Computed values

compound	method	Mo–Br bond distance (reacting bond, first reactant) [Å]	MBO of the reacting Mo–Br bond in reactant 1	q_Hirshfeld(Mo) in the first reactant [e]
insertion reaction MoBr4 + SiCl2 → Mo(SiBrCl2)Br3 in the gas phase	ωB97X-D3(BJ)	2.36	1.17	0.49